Calculated properties

According to PBE, Fe₃CoNi₂ (010) (C2/m, #12) (t_film = 3.6 Å) has a near-Fermi-level density of states (DOS, window half-width ≈ 0.2 eV) of 1.376 states/eV per atom, a spin polarization around the Fermi energy of -72.84 % and a largest single-site spin moment (m_max) of 2.903 μB.
At the r2SCAN level, PtCdSb₃ (I4mm, #107) shows a near-Fermi-level density of states (DOS, window half-width ≈ 0.2 eV) of 0.462 states/eV per atom.
At the PBE level, the (110) surface of B2 AlPd (Pm-3m) (10.8 Å film) shows a near-Fermi-level density of states (DOS, window half-width ≈ 0.2 eV) of 0.341 states/eV per atom.
According to BLYP, FeCoPt2 (Pmmm) has a near-Fermi-level density of states (DOS, window half-width ≈ 0.2 eV) of 0.997 states/eV per atom, a Fermi-surface average of v_F of 3.098 10⁵ m/s, a spin polarization around the Fermi energy of -62.39 % and a largest single-site spin moment (m_max) of 2.970 μB.
According to LDA, a (110)-oriented slab of cadmium oxide (CdO) (thickness of about 14 Å, with substitution of the outermost Cd by Cu) has a near-Fermi-level density of states (DOS, window half-width ≈ 0.2 eV) of 0.343 states/eV per atom.
According to PBEsol, MnVC₂ (112̄0) (P6̄m2, #187) (t_film = 8.0 Å) (remark: doubtful) has a near-Fermi-level density of states (DOS, window half-width ≈ 0.2 eV) of 0.609 states/eV per atom.
According to optB88-vdW, a two-dimensional (2D) nanosheet of NbSSe (R3m, #160) (layer number N = 1) has a near-Fermi-level density of states (DOS, window half-width ≈ 0.2 eV) of 0.930 states/eV per atom.
According to PBEsol, NbGeSb (100) (P4/nmm, #129) (t_film = 9.2 Å) has a near-Fermi-level density of states (DOS, window half-width ≈ 0.2 eV) of 0.667 states/eV per atom.
At the PBE level, the (110) surface of TaVRu2 (P4/mmm) (8.3 Å film) shows a near-Fermi-level density of states (DOS, window half-width ≈ 0.2 eV) of 1.086 states/eV per atom.
At the PBE level, HfZrCN (110) (P4/mmm, #123) (t_film = 6.9 Å) shows a near-Fermi-level density of states (DOS, window half-width ≈ 0.2 eV) of 0.249 states/eV per atom.
At the PBE level, D022 titanium trialuminide (100) (I4/mmm, #139) (t_film = 5.8 Å) shows a near-Fermi-level density of states (DOS, window half-width ≈ 0.2 eV) of 0.886 states/eV per atom.
According to PBEsol, the (111) surface of L12 Fe3Pt (Pm-3m) (8.5 Å film) has a near-Fermi-level density of states (DOS, window half-width ≈ 0.2 eV) of 1.213 states/eV per atom, a spin polarization around the Fermi energy of -64.78 % and a largest single-site spin moment (m_max) of 2.768 μB.